Calculated properties

formula & case & method & remark & lower bound of log10 of the oxidized-Mo-to-SiO$_2$ uptake-rate ratio at 250 °C & upper limit of log10 of the uptake rate on oxidised Mo over that on SiO$_2$ at 250 °C \\
\hline
amorphous MoO$_3$ surface (4.1 OH nm⁻²) representing the native oxide on Mo relative to the amorphous SiO$_2$ surface (4.1 OH nm⁻²) & initial uptake of tricarbonyl(trimethylenemethane)ruthenium after the inhibitor acetic acid (100 Pa; a layer with a one-molecule gap in each cell wherever it stays), precursor supplied at 10 Pa & transition-state theory on r2SCAN+rVV10 (no better than guessing on published processes) & this method missed its lab check on sticking probabilities; first steps on ideal surfaces, not a film's selectivity; one patch of a glass that a learned potential made; the limits are for a further step that takes 1 s or no time; the reference surface relaxed to a lower form; the slab has a lower form; this approach missed its lab check on selectivity; uptake on oxidised Mo is rough & 0.8 & 6.2 \\